DFT results

When CH3CH(CH3)OH adsorbed on Ir(111) precovered with 2.5 Me-amd per nm² (1.61 nm² cell, Me-amd: N,N'-dimethylacetamidinate) is calculated with optB88-vdW//rev-vdW-DF2 (remark: the same calculation in rev-vdW-DF2 missed its lab check on clean surfaces), the adsorption energy (negative if bound) is -0.94 eV.
We ran HSE06 hybrid DFT on an O vacancy with added N near the interface of SiO$_2$ on the (001) surface of Si (model 2) (0.8 Å on the silicon side of interface no. 1) (remark: one site in one model; its depth differs with its charge) and found that its net spin moment (charge state +1) is 0.00 μB, its length of the N atom's shortest bond, to Si (charge state +1) is 1.666 Å and its intrinsic atomic orbital (IAO) charge of the N atom (charge state +1) is -1.06 e.
When the ligand transfer F* + SOCl2 → Cl* + SOFCl, which hands Cl to a top Zr atom (originally bonded to 5 F and 3 O) on F-terminated m-ZrO$_2$($\bar{1}$11) (18.0 F nm⁻²) (in-plane supercell area: 1.33 nm2) is calculated with RPBE//r2SCAN+rVV10 (remark: r2SCAN+rVV10 missed its lab check on barriers; a lower path may exist; the barrier may be largely the molecule's release from another site; the saddle covers only part of the step; the saddle may be that of another motion; the starting site has a lower form; the surface is metastable, as it has a lower form), the activation barrier (from the adsorbed state) is 0.96 eV and the transition-state energy (relative to the separated reactants) is 1.28 eV.
We ran B3LYP-D4/C-PCM on the third transition state in the aqueous cleavage of the Si-Si bond of SiH-Si at a corner of a ten-atom cage cut from silicon and capped with H, as on a (111) face (a cluster model of silicon) by HF2⁻ with NH4⁺ (3 further explicit waters, etchant at 1 mol/L, its parts already together, associative path; at this point: 2 H transfers) and found that its Si-Si distance (bond to the leaving group) is 3.697 Å and its magnitude of the imaginary frequency is 372 cm-1.
When a Zn atom (bonded to 4 O at 1.93 to 1.99 Å) (the higher in coupling of 2 such) in amorphous In-Zn oxide (In:Zn = 1:5) (defect-free, quenched sample 4) is calculated with r2SCAN meta-GGA (remark: such values missed their lab check; a learned potential made the glass), the quadrupole coupling C_Q of ⁶⁷Zn is 12.1 MHz and the field-gradient asymmetry η is 0.49.
When a C dangling bond back-bonded to three Si atoms near the interface of SiO$_2$ on the polar faces of 4H-SiC (model 2) (0.8 Å into the 4H-SiC from interface 2, the C face, (000-1), of 4H-SiC against SiO2, total charge 0, reaction: C• + H2 → C-H + H) is calculated with r2SCAN+rVV10 (remark: one path at one site in one model; the same calculation in HSE06 missed its lab check), the reverse barrier is 0.12 eV.
We ran r2SCAN+rVV10 on the etch step *AsH2 + *AsH → *As + AsH3(g) (AsH3 forming from AsH2 and a neighbouring AsH; once the site has reacted with 3 HCl) on bare (110)-oriented GaAs substrate (lateral cell size: 1.35 nm²) (remark: the product's form varies between like surfaces) and found that its change in the cell's outward dipole (after the step, with any gaseous product gone, from the surface before the step) is -0.23 e Å.
We ran r2SCAN+rVV10 on a top Zr atom (originally bonded to 6 O) carrying 3 OiPr (the surface has 3 H on its O atoms) on clean m-ZrO$_2$($\bar{1}$11) (in-plane supercell area: 1.33 nm2) (remark: a state may be metastable; crowded by its periodic images) and found that its Bader charge of the Zr atom is 2.69 e, its total Bader charge of the ligands is -2.00 e, its outward displacement of the Zr atom is 0.57 Å, its length of the Zr atom's shortest bond to the surface is 2.15 Å and its number of the Zr atom's remaining bonds to the surface is 5.
We ran optB88-vdW//rev-vdW-DF2 on SiH$_2$I$_2$* → SiH$_2$I* + I* on the Si-terminated tetragonal WSi$_2$(112) surface with 4.0 N(CH$_3$)$_2$/nm² preadsorbed (periodic surface cell of 1.24 square nanometres) (remark: the same calculation in rev-vdW-DF2 missed its lab check on clean surfaces' barriers; the barrier may be too high, as the path starts above the reactants' lowest state; the saddle has no imaginary mode on a rigid slab; the layer rearranges into a higher form than its reference, and a lower one may exist) and found that its activation barrier from the adsorbed reactant is 0.84 eV, its reverse activation barrier from the separately adsorbed products is 1.77 eV and its energy of the transition state relative to the gas-phase reactant is 0.32 eV.
We ran r2SCAN on HSE06 geometries on a $\mathrm{In_{Sn}}$-$\mathrm{Nb_{Sn}}$ pair in tetragonal rutile tin dioxide (q = +1, S = 1/2, approximate Cs symmetry) and found that its net spin on all the In atoms is -0.01 electrons, its net spin on all the Nb atoms is 0.00 electrons, its net spin on all the O atoms is 1.03 electrons and its net spin on all the Sn atoms is -0.03 electrons.
We ran r2SCAN meta-GGA on interstitial Ga in amorphous WSi$_2$ (geometry-optimized from the largest cavities, site average) (remark: a learned potential made the glass) and found that its Bader charge of Ga (at rest) is 0.20 e, its Bader volume of Ga (at rest) is 13.9 Å³, its magnetic moment of Ga (at rest) is 0 μB and its distance from Ga to its nearest atom (at rest) is 2.50 Å.
When a single Y adatom on the Co(0001) surface is calculated with r2SCAN+rVV10 (remark: this method missed its lab check on metal adatoms), the adsorption energy from the free atom (negative if bound) is -5.347 eV.